Computed values

Compound & Symmetry & Case & Method & Remark & Result \\
\hline
additional N atom in a-Ta$_{75}$Si$_{25}$ & - & in one cell, at the highest saddle of the easiest endless path, with nearby atoms Si 1.82, Ta 2.12, Ta 2.14, Ta 2.36, Ta 2.44, Ta 2.65 Å away, without zero-point energy & RPBE on rescaled r²SCAN geometries & not checked against measurements; the glass itself settled at a site, which makes this unsure; a most stable site has a host atom moved to another place, and a lower one may have been missed; for H in metallic glasses such barriers are mostly above the measured ones; a learned potential made the glass & diffusion activation energy 2.50 eV \\
rutile SnO$_2$ & #136 & $\mathrm{Be_{Sn}}$ center, charge -2, Be relaxed off the site, no free-carrier scattering, averaged over directions & HSE06 (partly with r²SCAN force constants) + T-matrix and Boltzmann transport & the same calculation in r2SCAN missed its lab check on dopants that give free carriers; the defect's scattering is probably a little low & defect concentration for a 10% reduction in lattice thermal conductivity at room temperature 1.2e+19 cm⁻³; defect concentration for a 50% reduction in lattice thermal conductivity at room temperature 1.7e+20 cm⁻³ \\
initially bare Rh(111), after adsorbing 12.1 N per nm² & - & reaction NH3(g) → N(surface) + 3/2 H2(g), 0.75 nm² cell & RPBE//r²SCAN+rVV10 & r2SCAN+rVV10 missed its lab check; a rebuilt layer, which a real surface needn't reach; r2SCAN+rVV10's magnetism here may be an artefact & mean ΔE$_{rxn}$ from zero up to this coverage 1.59 eV \\
the gas-phase protolysis MoOClI3 + HI → MoOI4 + HCl & - & - & transition-state theory with Eckart tunneling on PW6B95-D3(BJ)//ωB97X-D3(BJ) & the same calculation in ωB97M-V missed its lab check on rates; part of the path wasn't followed, so the barrier may be higher & log₁₀[k$_∞$(100 °C)/(cm³ molec⁻¹ s⁻¹)] -18.4; log₁₀[k$_∞$(200 °C)/(cm³ molec⁻¹ s⁻¹)] -17.5; log₁₀[k$_∞$(300 °C)/(cm³ molec⁻¹ s⁻¹)] -16.9; log₁₀[k$_∞$(400 °C)/(cm³ molec⁻¹ s⁻¹)] -16.5 \\
tetragonal (P42/nmc) ZrO2 with Ti on 12.5% of the cation sites & - & clamped to the polar phase's (001) plane at +2% biaxial strain, in its own lowest orientation, one quasi-random Zr28Ti4O64 cell & HSE06 on r²SCAN+rVV10 geometries & the same calculation in r2SCAN+rVV10 missed its lab check; the tetragonal cell is distorted, and is tetragonal only on average & ΔE relative to the polar Pca2_1 film -5.2 meV per formula unit \\
IrAl & Pm-3m & Cd on Al's site & RPBE on r²SCAN geometries & not checked against measurements & Cd impurity formation energy, referenced to bulk Cd and bulk Al 2.44 eV \\
(111)-oriented bixbyite Y$_2$O$_3$ hydroxylated to 3.1 bridging OH per nm² and then covered with 2.1 adsorbed HCl per nm² & - & removal of one surface atom as YCl3(g), 1.94 nm² cell & HSE06//r²SCAN+rVV10 & not checked against measurements; a rebuilt layer, which a real surface needn't reach; an upper bound & removal energy of the most easily removed site found, with surface species providing any ligands 7.34 eV \\
O-substituted N dangling bond with two Si back-bonds near the Si$_3$N$_4$/polar GaN interfaces & - & 2.5 Å into the amorphous Si3N4 from interface 2, the N face, (000-1), of GaN against Si3N4 & HSE06 & one site in one model & net spin moment, q = -2 0.00 μB; length of the shortest bond formed by the O atom, with Si, charge state -2 1.629 Å; IAO atomic charge of O for the defect in charge state -2 -0.93 e \\
HCHO(a) → CH$_2$(a) + O(a) on the Mo(110) surface with a preadsorbed iodine density of 6.2 atoms/nm² & - & 1.12 nm² cell & harmonic transition-state theory on optB88-vdW//rev-vdW-DF2 & the same calculation in rev-vdW-DF2 missed its lab check on clean surfaces' barriers; any barrier to entering the layer is left out & common logarithm of the reaction probability per surface collision from the gas phase at 300 °C, layer blocking not included 0.0 \\
CH$_3$ on hfac-precovered (2.2 nm⁻²) Al-terminated θ-CuAl$_2$(001) & - & 1.83 nm² cell, hfac: hexafluoroacetylacetonate & optB88-vdW//rev-vdW-DF2 & the same calculation in rev-vdW-DF2 missed its lab check on clean surfaces; the surface itself rearranges; the layer rearranges into a lower form than its reference; the search may have missed a lower arrangement of the layer; the clean surface's cell may differ in width & shift in adsorption energy vs. the clean surface (positive if weaker) 0.01 eV \\
hydroxylated ($\bar{1}$11)-oriented monoclinic ZrO$_2$ surface with 4.5 × 10¹⁴ bridging OH/cm² & - & band of the Zr-O stretch of O bonded to Mo and three Zr (mixed with the Mo-O stretch of O bonded to Mo and three Zr; Zr-O stretch of O bonded to Mo and Zr; one mode per cell) at the reacting site after the step O-H* + MoO2Cl2 → O-MoO2Cl* + HCl, 1.3 nm² cell & rev-vdW-DF2 & not checked against measurements; the product may have lower forms; less sure, as it couples to atoms that were held & per-cell infrared absorption intensity for light polarized normal to the surface 1.5 km/mol \\
alpha-Al$_2$O$_3$ & #167 & $\mathrm{Ga_{Al}}$–$\mathrm{N_{O}}$, in its lowest form at each charge & HSE06 & the spin is unsure; not checked against measurements & relaxation volume in charge state +1 with the Fermi level at the valence band maximum 6.4 Å^3; Ω$_{rel}$ for q = +1 with E$_F$ at the conduction-band minimum 14.6 Å^3; dE_f/dε_∥ ((001) biaxial strain, tension positive, charge state +1, E$_F$ = E$_{VBM}$) -152 meV/%; strain sensitivity of the defect formation energy under [100] uniaxial tensile stress, signed minimum over orientations (q = +1, Fermi level at VBM) -82 meV/%; maximum strain derivative of the defect formation energy over orientations, uniaxial tension along [100], charge state +1, Fermi level at the VBM -26 meV/% \\
Si(100)-2×1 fully covered by Br-Si-Si-Br dimers & - & one impact of a neutral 5 eV F atom, incident along the normal, on a line that passes 0.93 Å from Br 2.1 Å above the top and 0.70 Å from Si at the top, slab at 0 K, depths below the host's highest atom, negative above it & r²SCAN molecular dynamics & one trajectory, not a mean & instantaneous slab kinetic energy (t = 181.6 fs) 1.25 eV; instantaneous slab kinetic energy (t = 517.6 fs) 1.43 eV \\
atomic I adsorbed on Si-terminated CoSi2(111) precovered with 2.7 Me-amd per nm² & - & 1.49 nm² cell, Me-amd: N,N'-dimethylacetamidinate & RPBE//rev-vdW-DF2 & the same calculation in rev-vdW-DF2 missed its lab check on clean surfaces; the layer rearranges into a lower form than its reference; the layer has a lower arrangement that the search missed; the clean surface's cell may differ in width & shift in adsorption energy vs. the clean surface (positive if weaker) 0.07 eV \\
trigonal Nb$_2$N & #162 & diffusion of interstitial Cl, at rest Cl takes a site of N and pushes that atom out, in the fastest direction, within the (001) plane, under 1 bar each of HCl and H2, as if the solution stayed dilute and no compound formed & r²SCAN + harmonic transition-state theory & not checked against measurements; the lowest interstitial has a host atom off its site, which may take a high barrier to reach; in the undisturbed crystal it would dissolve less, bind to vacancies more strongly and perhaps move faster; the small cell strains the saddle, raising its energy; reaching this path from the most stable site may cost more & base-10 logarithm of the permeability in atoms per meter per second at 100 °C -59.8; base-10 logarithm of the permeability in atoms per meter per second at 400 °C -25.9; base-10 logarithm of the permeability in atoms per meter per second at 800 °C -10.1 \\
amorphous gallium zinc oxide with an atomic Ga:Zn ratio of 1:2 & - & Zn atom (bonded to 4 O; 3.55 Å from the defect) at an O vacancy holding two H (charge +2; as one H on metal and a hydroxyl; the missing O was bonded to 1 Ga and 3 Zn; nearest metals Zn at 1.7 Å, Zn at 2.0 Å, Zn at 2.9 Å, Ga at 3.0 Å and Zn at 3.1 Å) & HSE06 on r²SCAN geometries & such values missed their lab check; a learned potential made the glass; includes a lasting rearrangement of the glass & ⁶⁷Zn quadrupolar coupling constant C_Q -44.7 MHz \\
oxidative addition NiCl$_2$(g) + N$_2$H$_4$(g) → Ni(NH$_2$)$_2$Cl$_2$(g) & - & - & ωB97M-V//ωB97X-D3(BJ) & this method missed its lab check on activation energies; spin-contaminated & enthalpy of the transition state at 298 K relative to the separated reactants for step 2 of 2 on the triplet pathway 92.1 kJ mol⁻¹ \\
H* on Si-terminated PtSi(011), axes b < a < c, pre-covered by 5.1 CH$_3$*/nm² & - & 1.58 nm² cell & rev-vdW-DF2 & this method missed its lab check on clean surfaces & E$_{form}$ (ref. H$_2$(g)) 0.04 eV; shift in adsorption energy vs. the clean surface (positive if weaker) 0.69 eV \\
adsorbate-free cubic-phase TaN(100) with structural distortion & - & N atom (bonded to 2 C and Zr, and to Ta of the surface; N-C 1.47 to 1.48 Å, N-Zr 2.18 Å, N-surface Ta 2.34 Å) of intact adsorbed Zr(NEtMe)4, coverage 0.65 per nm² & r²SCAN ΔSCF on r²SCAN+rVV10 geometries & not checked against measurements; the thin slab distorts; the surface is metastable, as it has a lower form; the slab is probably too thin, so it may be 0.4 eV off & initial-state part of the N 1s shift (relative to N bonded to 2 C and Zr in gaseous Zr(NEtMe)4, after adding the adsorbate-free surface's work function) 2.05 eV \\
ZnTe (space group F-43m) doped with 2.8×10²⁰ cm⁻³ N occupying 1.56% of the Te sublattice & - & periodic array of neutral dopants, at the undoped r2SCAN+rVV10 lattice, no spin-orbit coupling & TASK on r²SCAN geometries & not checked against measurements & root-mean-square matrix element for hole scattering by dopants, multiplied by the cell volume, at wavevector transfer 0.45 Å⁻¹ and 0.14 eV from the band edge 5 eV Å³ \\
third transition state in the aqueous cleavage of the Si-O bond of Si(OH)3-OC2H5 (a cluster model of deposited SiO2) by water & - & 3 further explicit waters, in pure water, associative path; at this point: 2 H transfers & B3LYP-D4/C-PCM & - & Si(central)–O(leaving) bond length 1.796 Å; magnitude of the imaginary vibrational frequency 699 cm-1 \\
amorphous indium zinc oxide with an atomic In:Zn ratio of 2:1 & - & Zn atom (bonded to 4 O; 2.89 Å from the defect) at interstitial H (charge +1; as a hydroxyl; nearest metals In at 2.6 Å, In at 2.6 Å, In at 2.7 Å, Zn at 2.8 Å and Zn at 2.9 Å) & LAK on r²SCAN geometries & such values missed their lab check; a learned potential made the glass & ⁶⁷Zn quadrupolar coupling constant C_Q 29.3 MHz \\
amorphous gallium zinc oxide with an atomic Ga:Zn ratio of 5:1 & - & 15 non-hydroxyl O atoms (those within 4 Å of the defect) at interstitial H (charge +1; as a hydroxyl; nearest metals Ga at 2.5 Å, Ga at 2.6 Å, Ga at 3.1 Å, Ga at 3.4 Å and Ga at 3.5 Å) & r2SCAN & not checked against measurements; a learned potential made the glass; without the cell's charged background, about 0.2 eV higher per unit of positive charge & mean O 1s binding energy shift in the initial-state approximation, relative to the same atoms without the defect 0.18 eV \\
amorphous In-Ga-Zn-O (In:Ga:Zn = 1:2:1) & - & O atom (bonded to 2 In and 2 Ga; 3.89 Å from the defect) at interstitial H (charge +1; as a hydroxyl; nearest metals Zn at 2.3 Å, In at 2.4 Å, Ga at 2.6 Å, In at 2.6 Å and Ga at 2.8 Å) & r2SCAN & such values missed their lab check; a learned potential made the glass; the sign means little, as η is near 1 & ¹⁷O C_Q -1.72 MHz; EFG tensor asymmetry 0.92 \\
beta-Ga$_2$O$_3$ & #12 & $\mathrm{Be_{Ga}}$–$\mathrm{Cl_{O}}$, charge +1, spin 1/2, on the Ga site with 4 O at a mean 1.84 Å and the O site with 3 Ga at a mean 1.91 Å, about C1 symmetry, nucleus: Ga with 6 O at 1.91 to 2.10 Å, 2.1 Å from the atom with the most spin & HSE06 & - & atomic spin population (Voronoi partitioning) -0.005 electrons; integrated s spin density inside the atomic PAW sphere -0.002 electrons; N$_p$↑ − N$_p$↓ in the atom's PAW sphere -0.004 electrons \\
amorphous In-Ga-Zn-O (In:Ga:Zn = 2:3:1) & - & O atom (neighbours Ga at 1.89 Å (which has 5 O), In at 2.12 Å (5 O), In at 2.34 Å (6 O), In at 2.42 Å (4 O); 2.52 Å from the defect) at an O vacancy (charge 0; the missing O was bonded to 2 In, 1 Ga and 1 Zn; nearest metals In at 1.9 Å, Ga at 2.2 Å, Zn at 2.4 Å, In at 2.8 Å and Ga at 3.5 Å) & HSE06 ΔSCF on r²SCAN geometries & not checked against measurements; a learned potential made the glass & XPS chemical shift ΔE$_b$ of the O 1s level relative to its mean in the defect-free film 0.16 eV \\
Pt at the Cu(111)/bilayer graphene coincidence interface & - & substituting on the most compressed Cu site, one solute atom per 0.66 nm², matched at 12:13 surface cells, rotated by 16.1°, graphene strained by -1.5% and -1.5% & r²SCAN+rVV10 & not checked against measurements; an idealized interface, with no sites tried inside the graphene & energy of the segregated solute minus that of the solute on a substitutional site in bulk Cu 0.11 eV \\
reaction Hf(cyclo[CCHCHCHCH])(N(CH3)2)3* → Hf(N(CH3)2)3* + cyclo[CCHCHCHCH]* on Hf/N-terminated HfN(100) & - & - & RPBE//rev-vdW-DF2 & this method puts whole depositions too far uphill; an adsorbate's ring lies on the surface, and has nearly left its metal & reaction energy with each species adsorbed separately 0.53 eV \\
bilayer of WSiGeN4 (N-Si-N-W-N-Ge-N from the bottom) on MoSi2N4 with its upper layer shifted 5/12 of the cell's long diagonal from AbBcBbA AcCbCcA stacking & - & sites lettered from the bottom, anions in capitals, strained to a common lattice, AbBcBbA BaAcAaB is at 1/3 & r²SCAN+rVV10 & not checked against measurements & energy of this stacking minus that of AbBcBbA BaAcAaB stacking 15.59 meV per unit cell; van der Waals gap (distance between facing atomic planes) 2.964 Å; potential step ΔV (upper minus lower vacuum) -556.1 mV \\
Ir(111) (clean) & - & band of the umbrella of CH3 bonded to C (2 modes per cell) at the reacting site after the step ZnEt2 → ZnEt* + Et*, 1.0 nm² cell & rev-vdW-DF2 & such values missed their lab check in r2SCAN+rVV10; the product may have lower forms & harmonic freq. (intensity-weighted avg.) 1355 cm-1 \\
NH$_2$/NH-terminated a-Si$_3$N$_4$ (4.3 NH$_2$ nm⁻², 4.3 NH nm⁻²) & - & etch step (*N)2(*NH)Si(NH2) + HF(g) + NH3(g) → (*N)2(*NH)SiF + NH3(g) + NH3(g) (HF replacing NH2, with NH3 as the proton's relay), at the Si that starts bonded to N at 1.71, N at 1.71, N at 1.81 and N at 1.85 Å, whose 1.71 Å bond breaks, 1.16 nm² cell & RPBE//r²SCAN+rVV10 & not checked against measurements; its edge-sharing tetrahedra may be unusually reactive; one patch of a glass that a learned potential made; one site of one small amorphous model; the surface is metastable, as it has a lower form & ΔE (separated reactants → separated products) -1.05 eV; reaction energy before product desorption (relative to isolated reactants) -1.17 eV; product desorption energy (total for both gas molecules) 0.12 eV \\
clean Ge(100)-p(2×2) surface with asymmetric dimers & - & Si atom (in C4H13N2Si; bonded to H and 2 N, and to Ge of the surface) of the adsorbed product of the step SiH(NMe2)3 → SiH(NMe2)2* + NMe2*, coverage 0.78 per nm² & HSE06 ΔSCF on r²SCAN+rVV10 geometries & not checked against measurements; the product may have lower forms & Si 2p3/2 binding energy shift referenced to Si bonded to H and 3 N in gaseous SiH(NMe2)3 -0.34 eV \\